Relaxed structures from a DFT study of interstitial Zn at the Al core of the 30° Shockley partial in AlSb (F-43m)

They can include metastable forms and reference structures, such as a clean host or a free molecule. Learned potentials proposed many of the starting structures, and made any amorphous part.

The defect in the dipole's cell (Al288Sb288Zn, charge -2), relaxed in r2SCAN:
577
Lattice="23.3494 -21.4254 1.0394 22.1577 21.4254 -0.9375 0 0 17.4789" pbc="T T T"
Sb 13.61 10.237 -0.395
Al 16.148 11.129 -0.26
Al 31.298 11.16 -0.323
Sb 18.727 6.681 -0.213
Sb 26.312 6.674 -0.178
Al 21.255 7.565 -0.176
Al 28.826 7.565 -0.235
Sb 21.23 10.241 -0.188
Sb 28.794 10.236 -0.236
Al 23.755 11.131 -0.181
Sb 16.176 13.812 -0.228
Al 18.715 14.699 -0.151
Al 26.283 14.704 -0.169
Al 26.385 4.002 -0.119
Sb 23.761 13.806 -0.139
Sb 18.78 17.375 -0.052
Sb 26.319 17.378 -0.083
Al 16.518 0.435 0.032
Al 24.011 0.437 0.034
Al 21.32 18.281 -0.026
Sb 14.046 -0.47 0.062
Al 14.108 -3.145 0.276
Al 29.267 -3.124 0.25
Sb 31.875 -7.605 0.427
Al 11.684 -6.811 0.505
Sb 11.671 -4.184 0.509
Sb 34.404 -4.042 0.484
Al 34.414 -6.725 0.576
Sb 9.141 -7.614 0.656
Al 6.675 -3.123 0.8
Al 36.92 -3.031 0.827
Sb 6.762 -0.44 1.012
Al 4.295 0.464 1.061
Sb 44.866 -0.463 1.183
Al 42.379 0.451 1.246
Sb 4.611 3.132 1.332
Sb 37.205 -0.389 1.392
Al 7.188 3.986 1.419
Sb 7.239 6.674 1.507
Al 37.579 4.084 1.626
Sb 37.621 6.744 1.661
Al 9.792 7.532 1.698
Sb 12.429 3.054 1.819
Sb 35.072 3.258 1.811
Al 32.587 7.628 1.806
Sb 32.569 10.285 1.835
Al 12.348 11.14 1.777
Al 14.953 3.985 1.946
Sb 14.908 6.669 1.867
Sb 30.095 6.681 1.939
Sb 17.427 10.243 1.937
Al 30.159 4.006 2.002
Sb 22.527 6.674 2.016
Al 17.44 7.563 1.958
Al 25.046 7.562 2.007
Sb 25.014 10.235 2
Al 19.96 11.131 1.995
Al 27.533 11.125 1.957
Sb 19.976 13.808 2.036
Sb 27.526 13.793 1.998
Sb 32.762 -0.478 2.106
Sb 20.077 3.115 2.061
Sb 27.654 3.108 2.068
Al 22.595 4.001 2.077
Al 22.506 14.701 2.056
Sb 22.559 17.377 2.148
Al 25.087 18.287 2.126
Sb 10.368 -0.654 2.176
Sb 25.306 -0.458 2.218
Al 12.753 0.406 2.225
Al 20.244 0.444 2.223
Al 27.815 0.436 2.179
Sb 17.747 -0.452 2.254
Sb 20.393 -18.293 2.402
Al 22.916 -17.391 2.368
Sb 22.989 -14.714 2.447
Al 22.989 -6.687 2.45
Sb 22.928 -4.014 2.373
Al 17.869 -3.123 2.389
Al 25.448 -3.129 2.381
Al 17.974 -13.799 2.509
Al 25.519 -13.826 2.461
Sb 17.977 -11.13 2.534
Sb 25.542 -11.147 2.488
Al 28.076 -10.267 2.539
Al 20.494 -10.245 2.486
Sb 20.471 -7.573 2.464
Sb 28.064 -7.588 2.507
Al 15.42 -6.696 2.536
Sb 15.37 -4.027 2.467
Sb 30.544 -4.02 2.488
Al 30.597 -6.7 2.589
Al 33.07 -3.106 2.57
Al 35.058 0.723 2.635
Sb 33.163 -11.194 2.693
Al 12.94 -10.286 2.667
Sb 12.928 -7.633 2.693
Al 10.401 -3.23 2.672
Sb 35.728 -7.596 2.776
Al 7.88 -6.735 2.86
Sb 7.891 -4.081 2.94
Al 38.262 -6.681 2.982
Sb 38.291 -3.997 3.015
Al 40.859 -3.147 3.174
Sb 3.063 -0.456 3.239
Al 8.184 0.42 3.179
Al 0.578 0.456 3.303
Sb 41.142 -0.476 3.413
Al 38.665 0.441 3.543
Sb 8.491 3.077 3.603
Sb 38.81 3.132 3.768
Al 11.072 3.9 3.938
Sb 11.072 6.609 3.914
Al 36.366 7.622 3.864
Al 33.868 4.186 4.004
Sb 33.828 6.824 3.998
Al 13.608 7.536 4.033
Sb 13.616 10.231 3.985
Al 31.31 11.151 4.042
Al 28.832 7.574 4.128
Sb 28.798 10.243 4.131
Al 16.149 11.138 4.11
Sb 16.17 13.826 4.138
Sb 16.261 3.105 4.168
Sb 31.429 3.102 4.17
Al 18.786 4 4.227
Al 26.384 4.001 4.246
Sb 18.725 6.676 4.157
Sb 26.319 6.675 4.189
Al 21.252 7.563 4.194
Sb 21.23 10.239 4.181
Al 23.755 11.131 4.189
Sb 23.766 13.806 4.229
Al 18.711 14.703 4.224
Al 26.288 14.705 4.199
Al 31.531 0.402 4.313
Sb 23.874 3.11 4.271
Sb 18.766 17.38 4.318
Sb 26.334 17.379 4.284
Al 21.308 18.282 4.347
Sb 21.533 -0.451 4.409
Sb 29.028 -0.462 4.406
Al 16.45 0.436 4.417
Al 24.035 0.439 4.391
Sb 24.162 -18.29 4.545
Al 21.653 -3.123 4.547
Sb 13.954 -0.472 4.472
Al 19.154 -17.384 4.607
Al 26.705 -17.392 4.562
Sb 26.781 -14.713 4.647
Al 21.737 -13.817 4.641
Sb 24.257 -7.579 4.645
Al 19.205 -6.685 4.649
Sb 19.145 -4.015 4.576
Sb 26.723 -4.024 4.593
Al 29.245 -3.126 4.637
Sb 19.218 -14.707 4.678
Al 29.326 -13.836 4.72
Sb 21.752 -11.141 4.669
Sb 29.358 -11.149 4.736
Al 24.276 -10.254 4.669
Al 16.718 -10.244 4.728
Sb 16.694 -7.577 4.712
Al 26.784 -6.698 4.677
Al 14.098 -3.141 4.65
Sb 14.212 -11.15 4.829
Sb 31.913 -7.565 4.796
Sb 34.485 -3.919 4.801
Al 31.9 -10.263 4.852
Al 11.653 -6.722 4.876
Al 34.449 -6.626 4.904
Sb 11.615 -4.06 4.883
Sb 9.14 -7.613 5.023
Al 6.701 -3.141 5.165
Al 37.077 -3.105 5.237
Al 35.114 0.724 5.247
Sb 6.864 -0.462 5.336
Al 4.377 0.455 5.409
Sb 44.823 -0.461 5.575
Al 42.327 0.448 5.645
Sb 37.421 -0.477 5.721
Sb 4.627 3.13 5.696
Al 7.198 3.992 5.776
Sb 7.245 6.679 5.87
Al 37.604 4.099 5.965
Sb 37.628 6.755 6.028
Sb 35.115 3.244 6.133
Al 9.797 7.536 6.066
Al 12.343 11.166 6.137
Sb 12.409 3.05 6.191
Sb 14.905 6.658 6.243
Al 32.578 7.642 6.208
Sb 32.566 10.296 6.221
Al 14.944 3.972 6.322
Al 30.149 4.01 6.335
Sb 30.089 6.686 6.306
Al 17.437 7.559 6.327
Sb 17.427 10.24 6.303
Al 27.533 11.124 6.327
Sb 20.082 3.115 6.43
Sb 27.645 3.111 6.436
Al 22.599 4.001 6.447
Sb 22.529 6.675 6.384
Al 25.049 7.561 6.374
Sb 25.015 10.234 6.368
Al 19.96 11.127 6.364
Sb 19.981 13.804 6.401
Sb 27.524 13.792 6.371
Al 22.51 14.7 6.423
Sb 32.957 -0.397 6.468
Sb 22.566 17.376 6.51
Al 25.094 18.288 6.489
Sb 17.766 -0.454 6.594
Sb 25.277 -0.46 6.603
Al 12.644 0.402 6.637
Al 20.258 0.445 6.575
Al 27.774 0.438 6.574
Al 22.911 -17.39 6.741
Sb 22.922 -4.015 6.748
Sb 20.386 -18.296 6.776
Sb 22.989 -14.712 6.818
Al 25.519 -13.819 6.832
Sb 20.469 -7.572 6.838
Al 22.987 -6.687 6.823
Sb 15.374 -4.03 6.83
Sb 30.588 -3.99 6.848
Al 17.872 -3.125 6.751
Al 25.44 -3.13 6.756
Al 17.98 -13.793 6.876
Sb 17.979 -11.126 6.905
Sb 25.548 -11.14 6.857
Al 28.084 -10.256 6.909
Al 20.495 -10.243 6.858
Sb 28.081 -7.574 6.875
Al 15.424 -6.698 6.9
Al 33.122 -3.046 6.903
Al 12.938 -10.283 7.021
Sb 12.928 -7.631 7.024
Al 30.617 -6.675 6.954
Sb 33.166 -11.187 7.062
Sb 35.711 -7.559 7.128
Al 10.392 -3.235 7.133
Al 7.879 -6.74 7.232
Sb 7.881 -4.086 7.328
Al 38.258 -6.697 7.363
Sb 38.304 -4.014 7.458
Al 40.864 -3.134 7.555
Sb 10.421 -0.645 7.574
Sb 3.097 -0.454 7.574
Al 8.05 0.445 7.584
Al 0.612 0.457 7.644
Sb 41.051 -0.456 7.823
Al 38.55 0.478 7.955
Sb 8.467 3.091 7.977
Sb 38.785 3.153 8.137
Al 36.363 7.623 8.23
Al 11.063 3.896 8.315
Al 33.862 4.072 8.341
Sb 11.067 6.607 8.285
Sb 13.61 10.243 8.346
Sb 33.851 6.74 8.354
Al 13.601 7.544 8.398
Al 31.297 11.161 8.416
Sb 16.271 3.102 8.537
Sb 31.39 3.138 8.53
Sb 18.729 6.681 8.526
Al 28.825 7.568 8.498
Sb 28.793 10.238 8.501
Al 16.151 11.128 8.478
Sb 16.18 13.811 8.508
Al 31.601 0.474 8.605
Sb 23.873 3.11 8.644
Al 18.79 4.004 8.595
Al 26.385 4.002 8.618
Sb 26.312 6.675 8.561
Al 21.256 7.565 8.563
Sb 21.231 10.241 8.552
Al 23.756 11.131 8.558
Sb 23.761 13.806 8.601
Al 18.719 14.698 8.588
Al 26.283 14.704 8.57
Sb 29.096 -0.45 8.743
Sb 18.786 17.374 8.68
Sb 26.319 17.378 8.657
Al 21.325 18.281 8.711
Sb 14.046 -0.47 8.802
Sb 21.507 -0.452 8.787
Al 16.519 0.434 8.773
Al 24.01 0.438 8.772
Sb 24.172 -18.289 8.909
Al 26.714 -17.392 8.925
Sb 19.135 -4.013 8.948
Al 21.644 -3.123 8.919
Al 19.146 -17.389 8.978
Sb 19.213 -14.71 9.048
Sb 26.785 -14.712 9.012
Al 21.734 -13.818 9.011
Sb 21.755 -11.141 9.038
Al 24.28 -10.252 9.039
Sb 24.265 -7.575 9.013
Al 19.196 -6.685 9.021
Al 26.794 -6.691 9.043
Sb 26.741 -4.014 8.957
Al 14.108 -3.145 9.016
Al 29.269 -3.117 8.996
Al 29.331 -13.839 9.088
Sb 29.36 -11.151 9.105
Al 16.71 -10.247 9.099
Sb 16.684 -7.578 9.084
Sb 14.197 -11.142 9.199
Al 31.9 -10.259 9.221
Sb 31.911 -7.561 9.167
Al 11.684 -6.81 9.244
Sb 11.671 -4.184 9.248
Sb 34.462 -3.91 9.173
Al 34.444 -6.617 9.277
Sb 9.14 -7.613 9.395
Al 6.675 -3.123 9.54
Al 37.028 -3.07 9.642
Sb 6.763 -0.44 9.752
Al 4.297 0.466 9.801
Sb 44.872 -0.463 9.92
Al 42.385 0.45 9.978
Sb 37.191 -0.406 10.092
Sb 4.613 3.135 10.072
Al 7.19 3.99 10.159
Sb 7.241 6.679 10.246
Al 37.58 4.093 10.352
Sb 37.621 6.751 10.397
Al 9.793 7.539 10.436
Sb 35.07 3.278 10.541
Al 32.584 7.633 10.545
Al 12.342 11.168 10.506
Sb 12.43 3.054 10.558
Sb 14.909 6.669 10.606
Sb 32.568 10.289 10.575
Al 14.954 3.985 10.685
Al 30.153 4.019 10.733
Sb 30.092 6.692 10.675
Al 17.441 7.562 10.697
Al 25.047 7.563 10.747
Sb 17.428 10.242 10.676
Sb 25.015 10.235 10.739
Al 19.96 11.13 10.735
Al 27.533 11.125 10.697
Sb 27.527 13.793 10.738
Sb 32.741 -0.45 10.847
Sb 20.078 3.115 10.801
Sb 27.652 3.111 10.807
Al 22.596 4.001 10.817
Sb 22.527 6.675 10.756
Sb 19.975 13.808 10.777
Al 22.506 14.701 10.796
Sb 10.369 -0.655 10.92
Al 27.811 0.438 10.918
Sb 22.558 17.376 10.889
Al 25.086 18.286 10.866
Sb 17.748 -0.452 10.994
Sb 25.303 -0.457 10.957
Al 12.754 0.406 10.965
Al 20.244 0.445 10.963
Sb 20.398 -18.294 11.138
Al 22.92 -17.389 11.106
Sb 22.929 -4.013 11.113
Al 17.869 -3.123 11.129
Al 25.449 -3.128 11.121
Sb 22.992 -14.712 11.186
Al 17.975 -13.797 11.246
Al 25.522 -13.822 11.2
Sb 25.547 -11.144 11.227
Al 20.495 -10.244 11.225
Sb 20.471 -7.572 11.204
Sb 28.073 -7.581 11.245
Al 22.99 -6.686 11.189
Sb 15.37 -4.026 11.207
Sb 30.564 -4.009 11.225
Sb 17.978 -11.128 11.272
Al 28.081 -10.261 11.278
Al 15.42 -6.695 11.276
Al 30.607 -6.688 11.327
Al 33.09 -3.073 11.291
Al 35.055 0.734 11.313
Sb 33.165 -11.184 11.431
Al 12.939 -10.283 11.408
Sb 12.927 -7.631 11.434
Al 10.401 -3.231 11.413
Sb 35.713 -7.556 11.496
Al 7.881 -6.736 11.6
Al 38.263 -6.701 11.722
Sb 7.891 -4.081 11.68
Sb 38.321 -4.021 11.805
Al 40.882 -3.145 11.911
Al 8.184 0.42 11.919
Sb 3.064 -0.456 11.978
Al 0.579 0.457 12.041
Sb 41.142 -0.474 12.146
Al 38.661 0.434 12.201
Sb 8.491 3.078 12.342
Sb 38.806 3.123 12.486
Al 36.368 7.623 12.602
Al 11.072 3.901 12.676
Al 33.869 4.194 12.741
Sb 11.072 6.61 12.65
Sb 33.828 6.83 12.736
Sb 13.611 10.24 12.713
Al 13.606 7.543 12.766
Al 16.148 11.133 12.849
Al 31.31 11.151 12.784
Sb 16.262 3.105 12.907
Sb 31.421 3.132 12.906
Sb 18.725 6.677 12.897
Sb 26.319 6.676 12.929
Al 21.253 7.563 12.934
Al 28.831 7.576 12.87
Sb 21.23 10.239 12.921
Sb 28.798 10.245 12.871
Al 23.756 11.131 12.929
Sb 16.167 13.818 12.884
Al 26.289 14.704 12.939
Al 31.506 0.444 13.033
Sb 23.874 3.11 13.012
Al 18.787 4 12.967
Al 26.384 4.002 12.986
Sb 23.765 13.806 12.969
Al 18.708 14.7 12.965
Sb 26.333 17.379 13.024
Sb 21.533 -0.451 13.149
Sb 29.021 -0.461 13.146
Al 24.035 0.439 13.132
Sb 18.764 17.378 13.066
Al 21.305 18.282 13.088
Sb 13.955 -0.472 13.212
Al 16.451 0.436 13.156
Sb 24.162 -18.289 13.284
Al 19.152 -17.388 13.338
Al 26.705 -17.391 13.302
Sb 19.145 -4.015 13.315
Sb 26.732 -4.021 13.329
Al 21.653 -3.122 13.286
Sb 19.217 -14.711 13.415
Sb 26.782 -14.712 13.386
Al 21.736 -13.818 13.378
Sb 21.752 -11.141 13.407
Al 24.277 -10.254 13.407
Sb 24.26 -7.578 13.383
Al 19.205 -6.685 13.389
Al 26.787 -6.696 13.415
Al 14.098 -3.141 13.39
Al 29.258 -3.125 13.378
Al 29.327 -13.834 13.46
Sb 29.36 -11.147 13.475
Al 16.719 -10.244 13.467
Sb 16.694 -7.577 13.451
Sb 31.916 -7.559 13.537
Sb 34.484 -3.9 13.546
Sb 14.213 -11.149 13.569
Al 31.902 -10.258 13.593
Al 11.654 -6.722 13.617
Sb 11.616 -4.06 13.623
Al 34.451 -6.614 13.652
Sb 9.14 -7.613 13.764
Al 6.7 -3.142 13.905
Al 35.107 0.747 13.918
Al 37.066 -3.092 13.999
Sb 6.863 -0.462 14.075
Al 4.375 0.454 14.149
Sb 44.817 -0.46 14.31
Sb 37.436 -0.449 14.43
Al 42.323 0.452 14.383
Sb 4.626 3.128 14.436
Al 7.197 3.989 14.515
Sb 7.244 6.676 14.609
Al 37.606 4.085 14.696
Sb 37.63 6.744 14.763
Al 9.796 7.532 14.804
Sb 12.409 3.05 14.929
Sb 35.113 3.242 14.869
Al 12.341 11.159 14.873
Sb 14.902 6.661 14.977
Sb 30.089 6.69 15.049
Al 32.58 7.639 14.951
Sb 17.425 10.239 15.044
Sb 32.567 10.294 14.962
Al 14.943 3.974 15.059
Al 30.146 4.016 15.082
Sb 22.529 6.675 15.124
Al 17.436 7.558 15.067
Al 25.049 7.562 15.114
Sb 25.014 10.234 15.109
Al 19.959 11.127 15.103
Al 27.533 11.123 15.068
Sb 19.979 13.804 15.142
Sb 27.524 13.791 15.111
Sb 32.947 -0.393 15.197
Sb 20.082 3.115 15.17
Sb 27.645 3.111 15.177
Al 22.599 4.001 15.187
Al 22.508 14.701 15.162
Al 25.091 18.288 15.229
Sb 17.766 -0.454 15.334
Sb 25.277 -0.461 15.344
Al 20.259 0.445 15.315
Al 27.774 0.439 15.318
Sb 22.563 17.376 15.252
Al 12.644 0.402 15.375
Sb 20.381 -18.293 15.513
Al 22.908 -17.391 15.48
Sb 22.924 -4.015 15.486
Al 17.872 -3.125 15.491
Al 25.443 -3.131 15.493
Sb 22.987 -14.713 15.557
Al 17.98 -13.797 15.614
Al 25.517 -13.82 15.57
Sb 17.979 -11.128 15.644
Sb 25.546 -11.141 15.596
Al 28.082 -10.258 15.648
Al 20.495 -10.244 15.596
Sb 20.469 -7.573 15.577
Sb 28.079 -7.575 15.613
Al 15.424 -6.699 15.64
Al 22.987 -6.688 15.561
Sb 15.374 -4.03 15.569
Sb 30.6 -3.987 15.587
Al 30.613 -6.674 15.692
Al 33.16 -3.061 15.692
Sb 33.163 -11.194 15.8
Al 12.94 -10.285 15.762
Sb 12.929 -7.633 15.765
Sb 35.702 -7.57 15.874
Al 10.392 -3.235 15.873
Al 7.879 -6.741 15.972
Al 38.249 -6.703 16.108
Sb 7.881 -4.087 16.068
Sb 38.292 -4.02 16.2
Al 40.855 -3.137 16.303
Sb 10.42 -0.645 16.309
Sb 3.091 -0.454 16.313
Al 8.049 0.445 16.323
Al 0.605 0.455 16.384
Zn 35.514 -1.372 16.473
Sb 41.055 -0.458 16.563
Al 38.562 0.486 16.709
Sb 8.466 3.09 16.716
Sb 38.785 3.159 16.881
Sb 11.066 6.605 17.024
Al 36.367 7.613 16.969
Al 11.062 3.894 17.054
Al 33.866 4.06 17.09
Sb 33.854 6.73 17.095
Al 13.601 7.54 17.136
Sb 16.27 3.104 17.275
Sb 31.392 3.132 17.271
Al 18.789 4.005 17.335
Al 31.605 0.469 17.361
Sb 23.873 3.109 17.384
Sb 21.508 -0.452 17.527
Sb 29.099 -0.455 17.481
Sb 24.165 -18.292 17.649
Al 19.146 -17.386 17.72
Al 26.708 -17.398 17.664
Sb 19.136 -4.014 17.687
Sb 26.738 -4.016 17.696
Al 21.645 -3.124 17.657
Sb 19.213 -14.709 17.788
Sb 26.777 -14.72 17.752
Al 29.322 -13.854 17.827
Al 21.734 -13.818 17.751
Sb 29.344 -11.17 17.845
Sb 21.754 -11.141 17.777
Al 24.278 -10.253 17.778
Al 16.71 -10.25 17.838
Sb 16.685 -7.581 17.823
Sb 24.263 -7.577 17.752
Al 19.197 -6.686 17.76
Al 26.791 -6.693 17.782
Sb 14.199 -11.15 17.937
Al 31.881 -10.291 17.961
